Computed values

When Ni2TaGa (P63/mmc) is calculated with r2SCAN, the quadrupole coupling size (Ta) is 1705 MHz, the highest NQR line (Ta) is 365 MHz, the field gradient Vzz (Ga) is 11.5 ×10²¹ V/m², the field gradient's asymmetry (Ga) is 0.00, the quadrupole coupling size (Ga) is 47.5 MHz and the highest NQR line (Ga) is 23.8 MHz. We ran r2SCAN on SrNi2P4 (I4/mmm, #139) and found that its quadrupole coupling size (Ni) is 3.25 MHz, its highest NQR line (Ni) is 1.62 MHz, its field gradient Vzz (P) is 7.18 ×10²¹ V/m² and its field gradient's asymmetry (P) is 0.58. We ran r2SCAN on ScNi2Pt (P4/mmm) and found that its quadrupole coupling size (Ni) is 3.26 MHz and its highest NQR line (Ni) is 1.83 MHz. We ran r2SCAN on BaTaF7 (P21/c, #14) and found that its quadrupole coupling size (Ta) is 374 MHz and its highest NQR line (Ta) is 79.0 MHz. When Mg3ZnGa3Ge2 (P-62m, #189) is calculated with r2SCAN, the quadrupole coupling size (Zn) is 1.88 MHz, the highest NQR line (Zn) is 0.565 MHz, the field gradient Vzz (Ga) is -2.04 ×10²¹ V/m², the field gradient's asymmetry (Ga) is 0.34, the quadrupole coupling size (Ga) is 8.43 MHz and the highest NQR line (Ga) is 4.30 MHz. We ran r2SCAN on CaZn2Al (Cmcm, #63) and found that its quadrupole coupling size (Zn) is 6.23 MHz, its highest NQR line (Zn) is 1.86 MHz, its field gradient Vzz (Al) is 1.10 ×10²¹ V/m², its field gradient's asymmetry (Al) is 0.48, its quadrupole coupling size (Al) is 3.90 MHz and its highest NQR line (Al) is 1.12 MHz. We ran r2SCAN on ScMg2Zn3 (P4/mmm, #123) and found that its quadrupole coupling size (Mg) is 0.553 MHz and its highest NQR line (Mg) is 0.166 MHz. When CoCr2Se3S (Cm, #8) is calculated with r2SCAN, the quadrupole coupling size (S) is 4.48 MHz and the highest NQR line (S) is 2.33 MHz. When RbKSnSe2S (P-1, #2) is calculated with r²SCAN+rVV10, the quadrupole coupling size (S) is 26.8 MHz and the highest NQR line (S) is 13.4 MHz. When wendwilsonite (Ca2Mg(AsO4)2·2H2O) is calculated with r2SCAN, the quadrupole coupling size (Mg) is 6.29 MHz, the highest NQR line (Mg) is 1.88 MHz, the field gradient Vzz (As) is -3.36 ×10²¹ V/m², the field gradient's asymmetry (As) is 0.64, the quadrupole coupling size (As) is 25.3 MHz and the highest NQR line (As) is 13.5 MHz. We ran r2SCAN on HfTiPd4Al2 (P-6m2, #187) and found that its quadrupole coupling size (Ti) is 29.4 MHz, its highest NQR line (Ti) is 6.30 MHz, its field gradient Vzz (Al) is 4.13 ×10²¹ V/m², its field gradient's asymmetry (Al) is 0.00, its quadrupole coupling size (Al) is 14.6 MHz and its highest NQR line (Al) is 4.39 MHz. When LaRhCuGa2 (I-4m2) is calculated with r2SCAN, the quadrupole coupling size (Cu) is 6.16 MHz, the highest NQR line (Cu) is 3.08 MHz, the field gradient Vzz (Ga) is -3.48 ×10²¹ V/m², the field gradient's asymmetry (Ga) is 0.72, the quadrupole coupling size (Ga) is 14.4 MHz and the highest NQR line (Ga) is 7.80 MHz. We ran r2SCAN on Sr2Mg3GaSn4 (P-4m2, #115) and found that its quadrupole coupling size (Ga) is 10.8 MHz and its highest NQR line (Ga) is 5.40 MHz. When Y6ZnSe3S2 (C2/m, #12) is calculated with r2SCAN, the quadrupole coupling size (S) is 0.894 MHz and the highest NQR line (S) is 0.450 MHz. When MgCu2Au (Pmmn) is calculated with r2SCAN, the quadrupole coupling size (Cu) is 5.08 MHz and the highest NQR line (Cu) is 2.86 MHz. When Hf2ZrS6 (C2/m, #12) is calculated with r²SCAN+rVV10, the quadrupole coupling size (Zr) is 2.79 MHz and the highest NQR line (Zr) is 0.825 MHz. When Sr3Zn4Al4 (I-43m, #217) is calculated with r2SCAN, the quadrupole coupling size (Zn) is 4.96 MHz, the highest NQR line (Zn) is 1.49 MHz, the field gradient Vzz (Al) is 0.49 ×10²¹ V/m², the field gradient's asymmetry (Al) is 0.00, the quadrupole coupling size (Al) is 1.72 MHz and the highest NQR line (Al) is 0.517 MHz. We ran r²SCAN+rVV10 on La2CoInBi (P4/mmm) and found that its quadrupole coupling size (Co) is 144 MHz, its highest NQR line (Co) is 30.9 MHz, its field gradient Vzz (In) is -45.1 ×10²¹ V/m², its field gradient's asymmetry (In) is 0.00, its quadrupole coupling size (In) is 842 MHz and its highest NQR line (In) is 140 MHz. We ran r²SCAN+U on BiCr2SbO8 (Cmmm, #65) and found that its quadrupole coupling size (Cr) is 6.74 MHz, its highest NQR line (Cr) is 3.37 MHz, its field gradient Vzz (Sb) is -7.20 ×10²¹ V/m², its field gradient's asymmetry (Sb) is 0.94, its quadrupole coupling size (Sb) is 94.5 MHz and its highest NQR line (Sb) is 25.2 MHz. When ordered CaMg0.5Zn3.5 (P-4m2, #115) is calculated with r2SCAN, the quadrupole coupling size (Mg) is 2.87 MHz and the highest NQR line (Mg) is 0.860 MHz. We ran r2SCAN on Hf2TaRu5B2 (P4/mbm, #127) and found that its quadrupole coupling size (Ta) is 203 MHz, its highest NQR line (Ta) is 43.5 MHz and its field gradient Vzz (B) is 0.03 ×10²¹ V/m². We ran r2SCAN on NaZn2(SeO3)2(OH) (Pnma, #62) and found that its quadrupole coupling size (H) is 0.298 MHz and its highest NQR line (H) is 0.225 MHz. We ran r2SCAN on monoclinic barium magnesium disilicate and found that its quadrupole coupling size (Mg) is 6.54 MHz, its highest NQR line (Mg) is 1.86 MHz, its field gradient Vzz (Si) is 3.49 ×10²¹ V/m² and its field gradient's asymmetry (Si) is 0.54. When K6InTe4Cl (P63mc) is calculated with r²SCAN+rVV10, the quadrupole coupling size (Cl) is 0.016 MHz and the highest NQR line (Cl) is 0.008 MHz.